DFT results

Calculations on the (010) facet of As1 S1 Y1 (Pnma, No. 62) (film thickness 3.8 Å) with r²SCAN yield an IP of 5.32 eV.
Calculations on the (10-10) surface of SrThCl6 (R-3) (5.9 Å film) with HSE06 yield an IP of 8.44 eV.
With LDA, we obtain for the (110) facet of m-HfO₂ (film thickness 7.2 Å) an IP of 6.41 eV.
Calculations on a neutral missing Te atom (v_Te) in a sheet of Cl2 Pt1 Te1 (calculated in a cell of 32 atoms) with HSE06 yield an IP of 7.35 eV.